| formula | case | theory | remark | result |
|---|---|---|---|---|
| solid Ti(C11H19NSi)Cl2 (C11H19NSi has SMILES CC(C)(C)[N-][Si](C)(C)c1ccc[cH-]1) | molecular crystal, space group P-1, 2 formula units per primitive cell, an ordered model of a disordered crystal | rev-vdW-DF2 | this method missed its lab check on differences between like compounds; this functional's sublimation energies depend on the pseudopotentials | sublimation energy at 0 K without ZPE 109.1 kJ/mol; enthalpy of sublimation at 298 K, estimated as the static sublimation energy minus 2RT 104.1 kJ/mol; crystal dissociation energy into unrelaxed monomers 112.5 kJ/mol; negative of the monomer deformation energy in the crystal (−E_def) -3.4 kJ/mol |
| solid Mo(iPr-guan)(C3H7N)Cl3 (C3H7N has SMILES CC(C)[N-2]) | molecular crystal, space group P-1, 2 formula units per primitive cell, hypothetical packing copied from the W analogue, an ordered model of a disordered crystal | PBE0-D4//rev-vdW-DF2 | the same calculation in rev-vdW-DF2 missed its lab check on differences between like compounds | sublimation energy at 0 K without ZPE 126.2 kJ/mol; enthalpy of sublimation at 298 K, estimated as the static sublimation energy minus 2RT 121.3 kJ/mol; ΔE_disp (D4 part of the static sublimation energy) 115.7 kJ/mol |
| sublimation Zn2(C9H18NO)2(Et)2(s) → Zn2(C9H18NO)2(Et)2(g) (C9H18NO has SMILES CC1(C)CCCC(C)(C)N1[O-]) | molecular crystal, space group C2/c, 2 formula units per primitive cell | r²SCAN-D4//rev-vdW-DF2 | the same calculation in rev-vdW-DF2 missed its lab check on differences between like compounds | sublimation energy at 0 K without ZPE 129.2 kJ/mol; enthalpy of sublimation at 298 K, estimated as the static sublimation energy minus 2RT 124.2 kJ/mol; ΔE_disp (D4 part of the static sublimation energy) 93.9 kJ/mol |
| solid Bi(iPr)3 | molecular crystal, space group Pc, 2 formula units per primitive cell | PBE0-D4//rev-vdW-DF2 | the same calculation in rev-vdW-DF2 missed its lab check on differences between like compounds | sublimation energy at 0 K without ZPE 74.6 kJ/mol; enthalpy of sublimation at 298 K, estimated as the static sublimation energy minus 2RT 69.6 kJ/mol; ΔE_disp (D4 part of the static sublimation energy) 87.9 kJ/mol |
| solid Zn(hmds)2 | molecular crystal, space group P21/c, 4 formula units per primitive cell | r²SCAN-D4//rev-vdW-DF2 | the same calculation in rev-vdW-DF2 missed its lab check on differences between like compounds | sublimation energy at 0 K without ZPE 103.0 kJ/mol; molar enthalpy of sublimation at T = 298 K 98.6 kJ/mol; ΔE_disp (D4 part of the static sublimation energy) 77.8 kJ/mol |
| the sublimation Al2(OSiMe3)2H4(s) → Al2(OSiMe3)2H4(g) | molecular crystal, space group C2/c, 2 formula units per primitive cell | rev-vdW-DF2 | this method missed its lab check on differences between like compounds; this functional's sublimation energies depend on the pseudopotentials | sublimation energy at 0 K without ZPE 118.3 kJ/mol; enthalpy of sublimation at 298 K, estimated as the static sublimation energy minus 2RT 113.3 kJ/mol; crystal dissociation energy into unrelaxed monomers 173.8 kJ/mol; negative of the monomer deformation energy in the crystal (−E_def) -55.5 kJ/mol |
| solid C8H18Cl4Si2 (SMILES CC(C)(C)[Si](Cl)(Cl)[Si](Cl)(Cl)C(C)(C)C) | molecular crystal, space group P-1, 1 formula unit per primitive cell | r²SCAN-D4//rev-vdW-DF2 | the same calculation in rev-vdW-DF2 missed its lab check on differences between like compounds | sublimation energy at 0 K without ZPE 84.3 kJ/mol; molar enthalpy of sublimation at T = 298 K 80.0 kJ/mol; ΔE_disp (D4 part of the static sublimation energy) 59.1 kJ/mol |
| sublimation 1/2 Al2(C7H17N2)2H4(s) → AlC7H19N2(g) (C7H17N2 has SMILES CN(C)CC(C)(C)C[NH-]) | molecular crystal, space group P21/c, 2 formula units per primitive cell, hypothetical packing copied from the Ga analogue | rev-vdW-DF2 | this method missed its lab check on differences between like compounds; this functional's sublimation energies depend on the pseudopotentials | sublimation energy at 0 K without ZPE 121.1 kJ/mol; enthalpy of sublimation at 298 K, estimated as the static sublimation energy minus 2RT 116.1 kJ/mol |
| solid Co(C8H5F3NO)3 (C8H5F3NO has SMILES [O-]C(=Cc1ccccn1)C(F)(F)F) | molecular crystal, space group P21/c, 4 formula units per primitive cell | rev-vdW-DF2 | this method missed its lab check on differences between like compounds; this functional's sublimation energies depend on the pseudopotentials | sublimation energy at 0 K without ZPE 162.0 kJ/mol; enthalpy of sublimation at 298 K, estimated as the static sublimation energy minus 2RT 157.0 kJ/mol; crystal dissociation energy into unrelaxed monomers 175.3 kJ/mol; negative of the monomer deformation energy in the crystal (−E_def) -13.4 kJ/mol |
| solid Zn(C7H9N)2(C2H3OS)2 (C7H9N has SMILES Cc1cncc(C)c1, C2H3OS has SMILES CC(=O)[S-]) | molecular crystal, space group P-1, 2 formula units per primitive cell | PBE0-D4//rev-vdW-DF2 | the same calculation in rev-vdW-DF2 missed its lab check on differences between like compounds | sublimation energy at 0 K without ZPE 175.2 kJ/mol; enthalpy of sublimation at 298 K, estimated as the static sublimation energy minus 2RT 170.3 kJ/mol; ΔE_disp (D4 part of the static sublimation energy) 165.7 kJ/mol |
| solid Sn(C4H10Se)2Cl4 (C4H10Se has SMILES CC[Se]CC) | molecular crystal, space group P21/c, 2 formula units per primitive cell | r²SCAN-D4//rev-vdW-DF2 | the same calculation in rev-vdW-DF2 missed its lab check on differences between like compounds | sublimation energy at 0 K without ZPE 144.5 kJ/mol; molar enthalpy of sublimation at T = 298 K 140.3 kJ/mol; ΔE_disp (D4 part of the static sublimation energy) 75.2 kJ/mol |
| the sublimation 1/2 Ga2(C6H14N3)2(Et)4(s) → GaC10H24N3(g) | molecular crystal, space group P-1, 1 formula unit per primitive cell | PBE0-D4//rev-vdW-DF2 | the same calculation in rev-vdW-DF2 missed its lab check on differences between like compounds | sublimation energy at 0 K without ZPE 175.4 kJ/mol; enthalpy of sublimation at 298 K, estimated as the static sublimation energy minus 2RT 170.5 kJ/mol |
| sublimation 2 Sm(C2H12B2N)3(s) → Sm2B12C12H72N6(g) (C2H12B2N has SMILES [BH3-][N+]([BH3-])(C)C) | chain structure, space group P21/c, 4 formula units per primitive cell | r²SCAN+rVV10//rev-vdW-DF2 | the same calculation in rev-vdW-DF2 missed its lab check on differences between like compounds | sublimation energy at 0 K without ZPE 205.0 kJ/mol; enthalpy of sublimation at 298 K, estimated as the static sublimation energy minus 2RT 200.1 kJ/mol |
| solid Si5H8Cl4 (SMILES Cl[SiH2][Si]([SiH2]Cl)([SiH2]Cl)[SiH2]Cl) | molecular crystal, space group I-4, 1 formula unit per primitive cell | r²SCAN-D4//rev-vdW-DF2 | the same calculation in rev-vdW-DF2 missed its lab check on differences between like compounds | sublimation energy at 0 K without ZPE 99.7 kJ/mol; molar enthalpy of sublimation at T = 298 K 93.4 kJ/mol; ΔE_disp (D4 part of the static sublimation energy) 60.1 kJ/mol |
| solid Al2(tBu)4(N2H4)(N2H2) | molecular crystal, space group C2/c, 2 formula units per primitive cell | rev-vdW-DF2 | this method missed its lab check on differences between like compounds; this functional's sublimation energies depend on the pseudopotentials | sublimation energy at 0 K without ZPE 200.5 kJ/mol; enthalpy of sublimation at 298 K, estimated as the static sublimation energy minus 2RT 195.5 kJ/mol; crystal dissociation energy into unrelaxed monomers 262.9 kJ/mol; negative of the monomer deformation energy in the crystal (−E_def) -62.5 kJ/mol |
| solid Al(NMe3)2Cl3 | molecular crystal, space group Pnma, 4 formula units per primitive cell | rev-vdW-DF2 | this method missed its lab check on differences between like compounds; this functional's sublimation energies depend on the pseudopotentials | sublimation energy at 0 K without ZPE 102.5 kJ/mol; enthalpy of sublimation at 298 K, estimated as the static sublimation energy minus 2RT 97.6 kJ/mol; crystal dissociation energy into unrelaxed monomers 104.1 kJ/mol; negative of the monomer deformation energy in the crystal (−E_def) -1.5 kJ/mol |